Simulation summary

Crystal	Space group	Case	Theory	Result
monoclinic Mn3WO6	Pc	-	r2SCAN+U	net spin moment 0.0 μB/atom
monoclinic CaIn3Ge4	P2_1/m	-	r2SCAN	heat of formation -0.2 eV/atom
orthorhombic Pt3Ge2	Pnma	(100) face	r2SCAN	work function 4.9 eV
tetragonal Cr9Ga2Si	P4_2/mmc	-	r2SCAN	ρ_calc 6.85 g/cm³; formation energy ΔEcp relative to the most competing phases 88 meV per atom; energy of cohesion 3.49 eV/atom; density of states at the Fermi energy 0.58 per eV per atom
Bi2PdHfSe6	P1	-	r2SCAN+rVV10	net spin moment 0.0 μB/atom
cubic MgPt	P2_13	-	r2SCAN	net spin moment 0.0 μB/atom
Fe2AlVO6	Pna21	-	r2SCAN+U	G 83 GPa; elastic modulus 218 GPa
monoclinic Sc3InSe4	Pm	-	r2SCAN+rVV10	average volume per atom 24 A^3/atom
orthorhombic CoPd5Ge3	Amm2	-	r2SCAN	average volume per atom 15 A^3/atom
Sr2AgF7	P-1	no spin	r2SCAN	theoretical minimum direct band gap 1.30 eV
SrTh2H6	P4/nmm	-	r2SCAN	net spin moment 0.0 μB/atom
tetragonal CaFeScO4	P4/nmm	-	r2SCAN+U	average volume per atom 13 A^3/atom